At the PBEsol on HSE06 geometries level, a W-for-Al substitution (W_Al) in wurtzite aluminium nitride (No. 186) (charge +1, spin 1, about C3v symmetry, nucleus: N with 3 Al at 1.91 Å and 1 W at 2.09 Å, 2.09 Å from the atom with the most spin) shows an a_iso(¹⁴N) of -2.50 MHz, a nitrogen-14 anisotropic hyperfine parameter (A∥ − a)/2 of -1.16 MHz, a quadrupolar coupling constant CQ for nitrogen-14 of 0.86 MHz and a spin density integrated over the atom's Voronoi cell of 0.107 electrons.
According to hybrid DFT (HSE06), C on N's site next to interstitial H in BN (F-43m) (charge -1, spin 1/2, about Cs symmetry, nucleus: N with 4 B at 1.54 to 1.58 Å, 3.65 Å from the atom with the most spin) (remark: this charge is never the stable one) has an a_iso(¹⁴N) of 18.1 MHz, a nitrogen-14 anisotropic hyperfine parameter (A∥ − a)/2 of 0.63 MHz, a quadrupolar coupling constant CQ for nitrogen-14 of -0.44 MHz, a nuclear quadrupole coupling asymmetry η of 0.05, a spin density integrated over the atom's Voronoi cell of 0.016 electrons and a l = 0 projected spin population in the atom's PAW sphere of 0.005 electrons.
According to r2SCAN on HSE06 geometries, Pd on Si's site in beta-Si3N4 (P63/m) (charge -1, spin 3/2, about Cs symmetry, nucleus: N with 3 Si at 1.75 Å, 2.94 Å from the atom with the most spin) (remark: the ground state is unsure; in a test radical the isotropic part was over 25% off the all-electron value) has an a_iso(¹⁴N) of 2.44 MHz and a nitrogen-14 anisotropic hyperfine parameter (A∥ − a)/2 of 0.82 MHz.
According to PBEsol on HSE06 geometries, an As-for-N substitution complexed with a Sc-for-Ga substitution (As_N–Sc_Ga) in wurtzite gallium(III) nitride (charge +2, spin 1, about Cs symmetry, nucleus: N with 4 Ga at 1.91 to 1.97 Å, 3.23 Å from the atom with the most spin, mean of 4 alike) has an a_iso(¹⁴N) of 2.52 MHz, a nitrogen-14 anisotropic hyperfine parameter (A∥ − a)/2 of 2.21 MHz, a quadrupolar coupling constant CQ for nitrogen-14 of -0.38 MHz and a spin density integrated over the atom's Voronoi cell of 0.091 electrons.
At the hybrid DFT (HSE06) level, a La-for-Zr substitution complexed with a N-for-O substitution (La_Zr–N_O) in HfZrO4 (hafnium zirconate) (No. 7) (polar orthorhombic phase, Hf and Zr in alternate (001) planes, charge +1, spin 1/2, on the O site with 2 Hf and 2 Zr at a mean 2.19 Å, about C1 symmetry, nucleus: N with 1 O at 1.35 Å, 1 Hf at 2.14 Å, 1 Zr at 2.17 Å and 1 La at 2.67 Å, part of the defect and with the most spin) shows an a_iso(¹⁴N) of 24.9 MHz, a nitrogen-14 anisotropic hyperfine parameter (A∥ − a)/2 of 35.6 MHz, a quadrupolar coupling constant CQ for nitrogen-14 of -6.10 MHz, a nuclear quadrupole coupling asymmetry η of 0.72, a spin density integrated over the atom's Voronoi cell of 0.667 electrons and a l = 0 projected spin population in the atom's PAW sphere of 0.017 electrons.
According to PBEsol on HSE06 geometries, a B-for-Si substitution complexed with N on the O site (B_Si–N_O) in sinoite (disilicon dinitride oxide) (charge 0, spin 1, about C1 symmetry, nucleus: N with 1 B at 1.56 Å and 2 Si at 1.73 Å, 2.45 Å from the atom with the most spin) has an a_iso(¹⁴N) of 7.81 MHz, a nitrogen-14 anisotropic hyperfine parameter (A∥ − a)/2 of 4.02 MHz, a quadrupolar coupling constant CQ for nitrogen-14 of -1.55 MHz and a spin density integrated over the atom's Voronoi cell of 0.157 electrons.